WSi$_{2}$(110)/wz-GaN(0001)/WSi$_{2}$(110) stack in short circuit, 8 cation planes thick, tetragonal WSi2 strained to fit the film, abrupt single-domain model; PBEsol on r2SCAN+rVV10 geometries (remark: not checked against measurements; the electrode is strained by up to 6.1%; an electrode reconstructed; a band edge may be pinned at the Fermi level); out-of-plane electric field E$_{film}$ (negative if opposed to the polarization P): 4.6 MV/cm
α-Al$_{2}$O$_{3}$ (#167), missing Al atom, charge +3, spin 2, about C1 symmetry, nucleus: O with 3 Al at 1.84 to 1.94 Å, 2.73 Å from the atom with the most spin; HSE06 hybrid DFT (remark: a lower, rearranged state exists; the state is in doubt; the ground state is unsure); smallest-magnitude principal value of the ¹⁷O hyperfine tensor: 14.8 MHz; ¹⁷O principal hyperfine coupling constant (middle by magnitude): 15.0 MHz; ¹⁷O HFC principal value A$_{ii}$ (greatest in magnitude): -67.9 MHz; A$_{iso}$^core(¹⁷O): 23.2 MHz